Compound  Case  Theory  Remark  Result
α-cristobalite SiO2(101) slab terminated by 4.9 single Si–OH groups per nm² of surface  etch step (*O)3Si(NH2) + H2O(g) → (*O)2Si(NH2)(OH) + *OH (H2O breaking the Si-O back bond), computational cell spanning 1.63 nm² in the surface plane  r2SCAN+rVV10  charges from the smooth valence density  q_Bader(reacting Si) at the TS 3.20 e; q_Bader(reacting H) at the TS 0.70 e
β-N4Si3  P_Si-H_i associate, M_tot = 0 μ_B at q = +2, M_tot = 1 μ_B at q = +1, metastable state at q = +1  r²SCAN  one charge is never the lowest (negative U); the pair isn't bound at some charges; from an extrapolated curve; such barriers missed their lab check, and real ones can be far lower  classical barrier to electron trapping by the defect in charge state +2, from configuration-coordinate curves 0.08 eV; Marcus activation energy for electron capture by the defect in charge state +2 0.00 eV; Marcus barrier for hole capture in charge state +1 0.67 eV